hexagonal Mn3Ge in P63/mmc by DFT (PBEsol) → cell volume per atom 11.5 Å^3/atom